a-InGaZnO4 at a low density of 5.53 g/cm³, O atom (bonded to 1 In and 2 Zn; 3.33 Å from the defect) at interstitial H (charge -1; as H on metal; nearest metals Ga at 1.7 Å, Zn at 1.8 Å, Zn at 2.1 Å, Zn at 3.3 Å and Ga at 3.7 Å) by DFT (r2SCAN) (remark: such values missed their lab check; a learned potential made the glass; usually not the lowest form at this charge; includes a lasting rearrangement of the glass) → NQCC C_Q for ¹⁷O 4.24 MHz, electric field gradient asymmetry parameter 0.50